DFT results

According to HSE06, CsRbSe (F-43m) (constrained to the CsRbTe lattice) has a computed direct band gap of 2.514 eV. According to r²SCAN, SrMn2C2 (I4/mmm) has an E_form of -0.13 eV/atom.